Calculated properties

Within r2SCAN+rVV10, CF3COOH on the bare NiAl(110) surface (coverage 1.08 per nm², intact) is found to have a closest bonding distance of adsorbate C to surface Ni of 1.96 angstrom, a closest bonding distance of adsorbate O to surface Al of 1.80 angstrom, a largest Δr(C–O) upon adsorption of 0.223 angstrom, a largest Δr(C–F) upon adsorption of 0.017 angstrom and a largest change in C–C bond distance upon adsorption of -0.012 angstrom.